DFT-HSE06 run on Na3BaCa2Sb2Bi in Amm2 finished: density ρ = 4.326 g/cm3, average distance from each atom to its closest neighbor = 3.203 angstrom, lattice parameter a = 4.855 angstrom, unit cell dimension b = 14.48 angstrom, lattice constant c = 8.067 angstrom, Ba–neighbour distance averaged over the 15 closest atoms = 3.850 angstrom